Simulation summary

Task: estimate the DFT-PBE result for Nb$_{5}$Se$_{6}$S$_{4}$ [No. 187].
Answer: density 5.03 g cm⁻³, signed distance to the hull of all other phases (positive above) 17 meV/atom, atomisation energy per atom 5.13 eV atom⁻¹ and electronic density of states at the Fermi level N(E$_{F}$) 0.98 per eV per atom

Task: estimate the DFT (r2SCAN) result for YRu2P2 [I4/mmm].
Answer: density 7.52 g cm⁻³, signed distance to the hull of all other phases (positive above) -24 meV/atom, atomisation energy per atom 5.83 eV atom⁻¹ and electronic density of states at the Fermi level N(E$_{F}$) 0.38 per eV per atom

Q: What does DFT (r2SCAN) give for LaBi(PO$_{4}$)$_{2}$ [No. 119]?
A: The density is 5.53 g cm⁻³, the signed distance to the hull of all other phases (positive above) is 40 meV/atom and the atomisation energy per atom is 5.63 eV atom⁻¹.

Task: estimate the DFT-PBE result for rock salt YTe [No. 225].
Answer: density 6.13 g cm⁻³, signed distance to the hull of all other phases (positive above) 38 meV/atom, atomisation energy per atom 4.62 eV atom⁻¹ and electronic density of states at the Fermi level N(E$_{F}$) 0.61 per eV per atom

Q: What does DFT (r2SCAN) give for hexagonal Ca3NdNi4 [P-6m2, no. 187]?
A: The density is 4.19 g cm⁻³, the signed distance to the hull of all other phases (positive above) is 5 meV/atom and the electronic density of states at the Fermi level N(E$_{F}$) is 0.63 per eV per atom.

Task: estimate the DFT (r2SCAN) result for AcInO$_{3}$ [No. 62].
Answer: density 8.79 g cm⁻³, signed distance to the hull of all other phases (positive above) -63 meV/atom and atomisation energy per atom 5.68 eV atom⁻¹

Task: estimate the r²SCAN+rVV10 result for rock salt CsBr [No. 225].
Answer: density 3.75 g cm⁻³, signed distance to the hull of all other phases (positive above) 42 meV/atom and atomisation energy per atom 3.15 eV atom⁻¹
When CsBr (Pm-3m) is measured, the cohesive energy is 3.05 eV per atom (from formation heats). When CsBr (cubic, Pm-3m) is measured, the density is 4.44 g/cm³.

Q: What does DFT-PBE give for La$_{2}$ScMg [No. 225]?
A: The density is 4.65 g cm⁻³, the signed distance to the hull of all other phases (positive above) is 62 meV/atom, the atomisation energy per atom is 3.52 eV atom⁻¹ and the electronic density of states at the Fermi level N(E$_{F}$) is 1.20 per eV per atom.

Q: What does DFT-PBE give for ReBe2 [Fd-3m]?
A: The density is 11.48 g cm⁻³, the atomisation energy per atom is 5.46 eV atom⁻¹ and the electronic density of states at the Fermi level N(E$_{F}$) is 0.35 per eV per atom.
As measured, ReBe2 (P63/mmc) has a density of 11.632 g/cm³ (X-ray density).

Task: estimate the r²SCAN+U result for Mg$_{2}$MnSbO$_{6}$ [No. 1].
Answer: density 4.97 g cm⁻³ and signed distance to the hull of all other phases (positive above) 16 meV/atom

Task: estimate the r²SCAN+rVV10 result for RaTe [No. 221].
Answer: density 7.33 g cm⁻³ and atomisation energy per atom 3.98 eV atom⁻¹

Task: estimate the DFT (r2SCAN) result for α-B [No. 166].
Answer: density 2.48 g cm⁻³, signed distance to the hull of all other phases (positive above) 0 meV/atom and atomisation energy per atom 6.19 eV atom⁻¹
In experiments on B (R-12 (rhombohedral), R-3m), the density is 2.46 g/cm³ (single crystal). In experiments on B (phase not stated), the cohesive energy is 563 kJ/mol (enthalpy of atomization).